Simulation summary

* HoRh₃C (space group Pm3̄m, no. 221), negative charge carriers (e⁻): HSE06 thermopower at 300 K for a doping level of 1e+18 cm⁻³ -5 uV/K, thermopower at 300 K for a doping level of 1e+19 cm⁻³ -5 uV/K, thermopower at 300 K for a doping level of 1e+20 cm⁻³ -6 uV/K, thermopower at 300 K for a doping level of 1e+21 cm⁻³ -11 uV/K